First-principles data

Formula; Functional; Remark; Result
tetragonal CuGaSe2 (110) on a cubic Si (110) substrate; HSE; this method missed its lab check; ΔEc (CuGaSe2 relative to Si) -0.14 eV
Pnma LaRhO3(001) on Fddd Ag2SO4(011); r2SCAN+rVV10 with HSE06 band edges; -; "ΔEv (LaRhO3 relative to Ag2SO4) 1.82 eV; ΔEc (LaRhO3 relative to Ag2SO4) 0.80 eV"
P63/mmc Zn(0001) on F-43m ScPtSb(110); r2SCAN+rVV10 with HSE06 band edges; this method failed a lab check: a barrier's change between two metals on one substrate; "Schottky barrier Φn 0.72 eV; Schottky barrier Φp 0.05 eV"
cubic CuCl (110) with a tetragonal ZnGeP2 (110) overlayer; r2SCAN+rVV10; -; "work of separation 1.08 J m-2; minimum atom–atom separation across the interface 2.17 Å; dipole at the interface 0.12 eV"
W5Si3/Si (111), with Mo segregated at the interface; r2SCAN with HSE06 band edges; this method failed its lab check; "Schottky barrier Φn 0.42 eV; Schottky barrier Φp 0.70 eV"
D03 Fe3Si (110)/orthorhombic Sb2S3 (100) Schottky contact; r2SCAN+rVV10 with HSE06 band edges; this method failed a lab check: a barrier's change between two metals on one substrate; "Schottky barrier Φn 0.57 eV; Schottky barrier Φp 1.22 eV"
a-Hf0.6Mg0.4O1.6/single-layer MoTe2 insulator-semiconductor interface; dielectric-dependent PBE0; "a learned potential made the glass; this method failed its lab check"; theoretical energy gap of the insulator 6.238 eV
tetragonal ZnSnAs2 (100) with a tetragonal MnAl (001) overlayer; r2SCAN+rVV10; this method failed a lab check: work of separation; work of separation 2.20 J m-2
HfRh/O-terminated diamond (111); r2SCAN with HSE06 band edges; this method failed its lab check; "Schottky barrier Φn 3.21 eV; Schottky barrier Φp 2.09 eV"
cubic NiAl (110)/monoclinic Nb2O5 (001) Schottky contact; r2SCAN+rVV10 with HSE06 band edges; this method failed a lab check: a barrier's change between two metals on one substrate; "Schottky barrier Φn 0.25 eV; Schottky barrier Φp 3.85 eV"
trigonal MgBe2N2 (0001) on a hexagonal ZnO (11-20) substrate; r2SCAN+rVV10 with HSE06 band edges; -; "ΔEv (MgBe2N2 relative to ZnO) 1.60 eV; ΔEc (MgBe2N2 relative to ZnO) 4.51 eV"
P42/mnm MgF2(110) on Pm-3m PbTiO3(100); r2SCAN+rVV10; -; "work of separation 0.83 J m-2; closest atomic contact across the interface 2.00 Å; interfacial dipole energy 0.72 eV"
AlN/In0.0625Al0.0625Ga0.875N on Al0.0625Ga0.9375N(0001); HSE06 + spin-orbit coupling; this method failed a lab check: barrier for holes; ΔEv (AlN relative to In0.0625Al0.0625Ga0.875N) -0.578 eV
Ti2N/ZnO (000-1); r²SCAN; -; interfacial energy σ -2.57 J m-2
Sc5Sn3/AlGaSb2 (110); r²SCAN; -; interfacial energy σ -0.22 J m-2
Rh(111) on TiSi2(010) (C49 structure); r2SCAN+rVV10; this method failed its lab check; "work of separation 4.77 J m-2; work of adhesion (capped at twice the metal surface energy) 4.77 J m-2; Young contact angle θY 38 degrees"
Au (111)/rock salt-type LiF (110); r2SCAN+rVV10; -; interfacial separation 2.69 Å
D022 NbGa3 (101) with an α2-Ti3Al (10-10) overlayer; r2SCAN+rVV10; -; "work of separation 3.87 J m-2; closest atomic contact across the interface 2.51 Å; contact potential difference Φ(Ti3Al) − Φ(NbGa3) -0.96 eV"
cubic Ag2O (110) on a hexagonal SrCuAs (10-12) substrate; r2SCAN+rVV10 with HSE06 band edges; -; "ΔEv (Ag2O relative to SrCuAs) -1.00 eV; ΔEc (Ag2O relative to SrCuAs) -0.49 eV"
Sn4As3 on ZnO(000-1); r²SCAN; -; interfacial energy σ 1.03 J m-2
a-ZrO2/crystalline Ti3W interface, with 7 interfacial O atoms per nm²; r2SCAN with HSE06 band edges; "a learned potential made the glass; doubtful"; Schottky barrier Φp 4.12 eV
tetragonal AgAlSe2 (101) on a tetragonal CdSnP2 (101) substrate; r2SCAN+rVV10; this method missed its lab check; "ΔEv (AgAlSe2 relative to CdSnP2) -0.24 eV; ΔEc (AgAlSe2 relative to CdSnP2) 0.70 eV"
a-ZrO2/Cu3Ru interface; r2SCAN with HSE06 band edges; "a learned potential made the glass; doubtful"; Schottky barrier Φp 3.815 eV
tetragonal SrNb4O6 (001) with a MAX-phase Ti2AlN (0001) overlayer; r2SCAN+rVV10; -; "work of separation 2.31 J m-2; closest atomic contact across the interface 2.08 Å; contact potential difference Φ(Ti2AlN) − Φ(SrNb4O6) 1.93 eV"